First-principles data

barium strontium zirconium oxide Ba2Sr4ZrO8 in I4/mmm by rigid-ion Morse (force field) → polycrystalline shear modulus in the Voigt-Reuss-Hill approximation 35.34 GPa, Hill-averaged Young's modulus 89.55 GPa, Γ-point frequency of the computational cell's topmost phonon branch 667.9 1/cm, energy relative to the composition-weighted average of Sr6ZrO8 and Ba6ZrO8 in their Fm-3m forms 27.08 meV/atom, Poisson's ratio (Voigt–Reuss–Hill average) 0.267, longitudinal wave speed cL in a polycrystal 4.746 km s⁻¹
Sn2Ge3SeTe4 in R3m by rVV10 → polycrystalline shear modulus in the Voigt-Reuss-Hill approximation 19.24 GPa, Hill-averaged Young's modulus 48.45 GPa, elastic modulus C11 77.36 GPa, elastic modulus C12 19.66 GPa, elastic modulus C13 21.90 GPa
K3SbTe4 in I-43m by PBEsol → polycrystalline shear modulus in the Voigt-Reuss-Hill approximation 3.96 GPa, Hill-averaged Young's modulus 10.80 GPa, elastic modulus C11 24.52 GPa, elastic modulus C12 7.36 GPa, elastic modulus C44 2.22 GPa
lanthanum aluminum sulfide La3AlS in Pm-3m by MACE-MPA-0 (machine-learned potential) → polycrystalline shear modulus in the Voigt-Reuss-Hill approximation 21.10 GPa, Hill-averaged Young's modulus 55.63 GPa, elastic modulus C11 111.0 GPa, elastic modulus C12 21.06 GPa, elastic modulus C44 12.01 GPa, Poisson's ratio (Voigt–Reuss–Hill average) 0.318
Au-Pd-Sn compound AuPdSn in Imm2 by MACE-MPA-0 (machine-learned potential) → polycrystalline shear modulus in the Voigt-Reuss-Hill approximation 18.10 GPa, Hill-averaged Young's modulus 49.82 GPa, Γ-point frequency of the computational cell's topmost phonon branch 162.0 1/cm, Poisson's ratio (Voigt–Reuss–Hill average) 0.377, longitudinal wave speed cL in a polycrystal 2.850 km s⁻¹, speed of sound (shear waves, polycrystal) 1.268 km s⁻¹
Hf-Rh-Zn compound Hf2RhZn in P4/mmm by PET-OMAD-S (machine-learned potential) → polycrystalline shear modulus in the Voigt-Reuss-Hill approximation 29.85 GPa, Hill-averaged Young's modulus 83.50 GPa, elastic modulus C11 158.1 GPa, elastic modulus C12 143.5 GPa, elastic modulus C13 118.3 GPa, elastic modulus C33 162.0 GPa
Ga3Al4P6Bi in R3m by PET-MAD-S 1.6 (machine-learned potential) → polycrystalline shear modulus in the Voigt-Reuss-Hill approximation 40.29 GPa, Hill-averaged Young's modulus 102.0 GPa, elastic modulus C11 132.4 GPa, elastic modulus C12 47.10 GPa, elastic modulus C13 37.54 GPa, elastic modulus C33 145.5 GPa
BiBa2SbO2Te3 in Cm by MACE-MPA-0 (machine-learned potential) → polycrystalline shear modulus in the Voigt-Reuss-Hill approximation 18.29 GPa, Hill-averaged Young's modulus 45.53 GPa, Γ-point frequency of the computational cell's topmost phonon branch 560.3 1/cm, energy relative to the composition-weighted average of Ba2Bi2O2Te3 and Ba2Sb2O2Te3 in their C2/m forms -1.964 meV/atom, Poisson's ratio (Voigt–Reuss–Hill average) 0.245, longitudinal wave speed cL in a polycrystal 2.980 km s⁻¹
Cd3HgMg2S3Te3 in P31m by SevenNet-l3i5 (machine-learned potential) → polycrystalline shear modulus in the Voigt-Reuss-Hill approximation 13.90 GPa, Hill-averaged Young's modulus 37.46 GPa, Γ-point frequency of the computational cell's topmost phonon branch 312.7 1/cm, energy relative to the composition-weighted average of MgCdSTe and HgCdSTe in their P3m1 forms 1.002 meV/atom, Poisson's ratio (Voigt–Reuss–Hill average) 0.347, longitudinal wave speed cL in a polycrystal 3.494 km s⁻¹
lead tin oxide PbSnO3 in R-3 by PBEsol → polycrystalline shear modulus in the Voigt-Reuss-Hill approximation 23.61 GPa, Hill-averaged Young's modulus 59.14 GPa, elastic modulus C11 154.5 GPa, elastic modulus C12 64.94 GPa, elastic modulus C13 24.64 GPa
Sr-Mg-Ag compound SrMg2Ag3 in P6/mmm by MACE-MPA-0 (machine-learned potential) → polycrystalline shear modulus in the Voigt-Reuss-Hill approximation 20.07 GPa, Hill-averaged Young's modulus 51.56 GPa, elastic modulus C11 65.56 GPa, elastic modulus C12 23.75 GPa, elastic modulus C13 28.56 GPa, elastic modulus C33 66.45 GPa
Sc2Hf2O7 in Fd-3m by PBEsol → polycrystalline shear modulus in the Voigt-Reuss-Hill approximation 87.81 GPa, Hill-averaged Young's modulus 226.2 GPa, elastic modulus C11 343.1 GPa, elastic modulus C12 95.48 GPa, elastic modulus C44 69.58 GPa, Poisson's ratio (Voigt–Reuss–Hill average) 0.288
Zr-Ni-Cu compound Zr4NiCu in Cmmm by MACE-MPA-0 (machine-learned potential) → polycrystalline shear modulus in the Voigt-Reuss-Hill approximation 41.70 GPa, Hill-averaged Young's modulus 111.7 GPa, Poisson's ratio (Voigt–Reuss–Hill average) 0.339, longitudinal wave speed cL in a polycrystal 4.932 km s⁻¹, speed of sound (shear waves, polycrystal) 2.433 km s⁻¹, Debye temperature ΘD from the average sound velocity 304.0 K
Co-Ni-Cu compound CoNi3Cu8 in P-3m1 by PET-OMat-S (machine-learned potential) → polycrystalline shear modulus in the Voigt-Reuss-Hill approximation 65.52 GPa, Hill-averaged Young's modulus 173.1 GPa, elastic modulus C11 276.4 GPa, elastic modulus C12 117.1 GPa, elastic modulus C13 92.97 GPa, elastic modulus C33 288.6 GPa
Ta-W-Nb compound TaW2Nb2 in I4/mmm by MACE-MPA-0 (machine-learned potential) → polycrystalline shear modulus in the Voigt-Reuss-Hill approximation 66.91 GPa, Hill-averaged Young's modulus 184.4 GPa, elastic modulus C11 423.3 GPa, elastic modulus C12 167.1 GPa, elastic modulus C13 164.3 GPa, elastic modulus C33 426.5 GPa
Ba2SH2 in I4/mmm by PET-MAD-S 1.6 (machine-learned potential) → polycrystalline shear modulus in the Voigt-Reuss-Hill approximation 20.82 GPa, Hill-averaged Young's modulus 53.28 GPa, elastic modulus C11 87.35 GPa, elastic modulus C12 10.79 GPa, elastic modulus C13 21.09 GPa, elastic modulus C33 82.27 GPa
sodium lithium yttrium phosphide NaLi2YP2 in P-3m1 by PET-OMat-S+D3(BJ) (machine-learned potential) → polycrystalline shear modulus in the Voigt-Reuss-Hill approximation 52.60 GPa, Hill-averaged Young's modulus 120.5 GPa, elastic modulus C11 145.0 GPa, elastic modulus C12 23.49 GPa, elastic modulus C13 27.51 GPa, elastic modulus C33 79.41 GPa
ordered Si0.25Ge0.75C in P-43m by PET-OMAD-S (machine-learned potential) → polycrystalline shear modulus in the Voigt-Reuss-Hill approximation 150.0 GPa, Hill-averaged Young's modulus 355.0 GPa, Γ-point frequency of the computational cell's topmost phonon branch 776.0 1/cm, energy relative to the composition-weighted average of SiC and GeC in their F-43m forms 10.50 meV/atom, Poisson's ratio (Voigt–Reuss–Hill average) 0.183, hardness (Vickers, empirical estimate) 22.66 GPa
ordered TiP0.25Sb0.75 in Cmmm by PET-OMat-S (machine-learned potential) → polycrystalline shear modulus in the Voigt-Reuss-Hill approximation 42.18 GPa, Hill-averaged Young's modulus 110.2 GPa, Poisson's ratio (Voigt–Reuss–Hill average) 0.306, longitudinal wave speed cL in a polycrystal 5.008 km s⁻¹, speed of sound (shear waves, polycrystal) 2.647 km s⁻¹, Debye temperature ΘD from the average sound velocity 323.1 K
Zr-Hf-Ru compound ZrHf2Ru3 in P4/mmm by PET-MAD-S 1.6 (machine-learned potential) → polycrystalline shear modulus in the Voigt-Reuss-Hill approximation 74.62 GPa, Hill-averaged Young's modulus 190.0 GPa, elastic modulus C11 292.9 GPa, elastic modulus C12 62.96 GPa, elastic modulus C13 63.19 GPa, elastic modulus C33 289.9 GPa
calcium rhodium silicide CaRhSi in P4/nmm by SevenNet-0 (machine-learned potential) → polycrystalline shear modulus in the Voigt-Reuss-Hill approximation 31.03 GPa, Hill-averaged Young's modulus 79.78 GPa, elastic modulus C11 134.4 GPa, elastic modulus C12 63.43 GPa, elastic modulus C13 38.64 GPa, elastic modulus C33 62.86 GPa
strontium palladium platinum arsenide Sr4PdPt3As4 in C2 by MACE-MPA-0 (machine-learned potential) → polycrystalline shear modulus in the Voigt-Reuss-Hill approximation 29.34 GPa, Hill-averaged Young's modulus 76.89 GPa, Γ-point frequency of the computational cell's topmost phonon branch 190.1 1/cm, energy relative to the composition-weighted average of SrPtAs and SrPdAs in their I41md forms -4.224 meV/atom, Poisson's ratio (Voigt–Reuss–Hill average) 0.310, longitudinal wave speed cL in a polycrystal 3.702 km s⁻¹
Ga2In2SeS2Te in Cm by SevenNet-0+D3(BJ) (machine-learned potential) → polycrystalline shear modulus in the Voigt-Reuss-Hill approximation 12.74 GPa, Hill-averaged Young's modulus 33.17 GPa, Γ-point frequency of the computational cell's topmost phonon branch 293.7 1/cm, energy relative to the composition-weighted average of In2Ga2Se3Te and In2Ga2S3Te in their Cm forms 0.390 meV/atom, Poisson's ratio (Voigt–Reuss–Hill average) 0.302
Zn3CdTe3Se in Pmm2 by Stillinger-Weber (force field) → polycrystalline shear modulus in the Voigt-Reuss-Hill approximation 24.42 GPa, Hill-averaged Young's modulus 64.33 GPa, Γ-point frequency of the computational cell's topmost phonon branch 303.3 1/cm, energy relative to the composition-weighted average of CdZn3Se4 and CdZn3Te4 in their Pmm2 forms 20.72 meV/atom, Poisson's ratio (Voigt–Reuss–Hill average) 0.317, longitudinal wave speed cL in a polycrystal 4.008 km s⁻¹